compound  symmetry  theory  CIE L*  CIELAB a*  CIE 1976 b* coordinate  metric chroma C*ab
orthorhombic Ni2RhZn  #65  r2SCAN  84  2  3  4
SrPt2B  P6222  r2SCAN  74  3  1  3
orthorhombic La3GeC  #26  r2SCAN  73  0.00  -1  1
Mg3PdPt2In3  P-62m  r2SCAN  89  -4  15  16
Ca3Ag3Au  R-3  r2SCAN  88  -1  4  4
tetragonal Sr4Pd  #139  r2SCAN+rVV10  85  -4  14  15
tetragonal Hf3Fe2Rh  #123  r2SCAN  75  1  2  2
orthorhombic Pd3SbTe  #26  r2SCAN  81  -3  7  8
La2Rh2Cu  Immm  r2SCAN  76  1  0.00  1
orthorhombic Ba3Pt2Au  #65  r2SCAN  73  -1  0.00  1
tetragonal Hf2RuB2  #127  r2SCAN  78  0.00  5  5
monoclinic Pr2Co6Al19  #12  r2SCAN  76  0.00  1  1
MgPdGa6  C2/m  r2SCAN  91  0.00  0.00  0.00
Ba2Pd6ZnBi  C2/m  r2SCAN  79  -1  2  2
LiPt2CdH  P4/mmm  r2SCAN  75  -2  0.00  2
alpha-PdSn2  -  r2SCAN  85  -3  -1  3